[r2SCAN+rVV10] Ba8SbP3Br4 (space group R-3m, rhombohedral): field gradient Vzz (Sb) = 5.27 ×10²¹ V/m², field gradient's asymmetry (Sb) = 0.00, quadrupole coupling size (Sb) = 69.2 MHz, highest NQR line (Sb) = 20.8 MHz, field gradient Vzz (P) = 1.28 ×10²¹ V/m², field gradient's asymmetry (P) = 0.46
[r2SCAN+rVV10] C8H13NO5S (space group Cmc21, orthorhombic): elastic constant (C44) = 4.3 GPa, elastic constant (C55) = 11.0 GPa, elastic constant (C66) = 0.8 GPa